According to HSEsol, a F–Sc defect pair (F_O–Sc_Hf) in ordered Hf₀.₅Zr₀.₅O₂ (Pc) (alloy with ordered site occupancies, energetically preferred defect structure taken separately for each charge) (remark: its two charges lie on unlike sites or axes; not checked against measurements) has an E(1-/2-) - E_VBM of 5.48 eV, a pressure coefficient of ε(-1/-2) − E_V of 15 meV/GPa and a pressure coefficient of the energy separation from the (-1/-2) level up to the CBM of -1 meV/GPa.
At the DD-r2SCAN level, a Pt interstitial in α-Al₂O₃ (R3̄c) (net spin moment: 1 μB for charge +1, 0 μB for charge 0) shows an E(1+/0) - E_VBM of 5.09 eV and an E_CBM - E(1+/0) of 5.06 eV.
According to r2SCAN with HSE06 band edges, Mn on Al's site in Al7BN8 (Cm) (an ordered alloy, on the 4b site with 4 N neighbours at a mean 1.90 Å) (remark: less sure for a partly filled d or f shell; a charge may not be stable; the carriers may be the host's own; the host's gap may be too narrow; this method missed its lab check) has an E(1-/2-) - E_VBM of 4.81 eV and an E_CBM - E(1-/2-) of 0.27 eV.
At the hybrid DFT (HSE06) level, Fe incorporated on the Zr sublattice in Pb₂ZrTiO₆ (R3m) (remark: less sure for a partly filled d or f shell; a charge may not be stable; the carriers may be the host's own; the host's gap is unsure; this method missed its lab check) shows an E(2-/3-) - E_VBM of 3.25 eV, an E_CBM - E(2-/3-) of 0.67 eV, an E(3-/4-) - E_VBM of 3.48 eV and an E_CBM - E(3-/4-) of 0.44 eV.
At the hybrid DFT (HSE06) level, an Al–Sn defect pair (Al_Si–Sn_Si) in alpha-quartz SiO₂ (net spin moment: 1 μB for charge 0, 0 μB for charge -1) (remark: the pair isn't bound at some charges) shows an E(0/1-) - E_VBM of 1.54 eV and an E_CBM - E(0/1-) of 6.29 eV.
According to hybrid DFT (HSE06), a vacancy–H defect pair (Vac_O–Hᵢ) in monoclinic HfO₂ (3-fold Hf-coordinated O site, mean distance 2.08 Å, total magnetic moment 1 μB for q = 0 and 0 μB for q = -1, metastable configuration for q = -1) (remark: one charge is never the lowest (negative U)) has an E(0/1-) - E_VBM of 5.21 eV and an E_CBM - E(0/1-) of 0.50 eV.
At the hybrid DFT (HSE06) level, a Ti–vacancy defect pair (Ti_Si–Vac_Si) in 4H-SiC (at the h site of Si and the k site of Si, spin moment 2 μB in charge state -2 and 1 μB in charge state -3) shows an E(2-/3-) - E_VBM of 2.60 eV and an E_CBM - E(2-/3-) of 0.54 eV.
According to G0W0@r2SCAN + r2SCAN+rVV10 relaxation energies, C incorporated on the Se sublattice in cristobalite-like GeSe₂ (I4̄2d) (remark: a charge may not be stable; not converged with the cell's size; not checked against measurements) has an E(2+/1+) - E_VBM of 0.28 eV.